With DD-PBE0 on HSE06 geometries, we obtain for an oxygen divacancy (Vac_O–Vac_O) in monoclinic hafnium(IV) oxide (charge +1, spin 1/2, on the O site with 4 Hf at a mean 2.20 Å and the O site with 3 Hf at a mean 2.08 Å, about C1 symmetry, nucleus: Hf with 6 O at 2.03 to 2.22 Å, with the most spin) (remark: hardly checked against measurements for such a metal; the orbital term is left out, and may be large; the isotropic part lacks core polarization) a Hf-177 isotropic HFCC of 118 MHz and a ¹⁷⁷Hf anisotropic hyperfine parameter b (A∥ = a + 2b) of 11.0 MHz.